First-principles data

TiNi6Al (Pmm2), constrained to the TiCu6Al lattice | PBEsol+SOC | DOS within ~0.2 eV of EF 1.015 states/eV per atom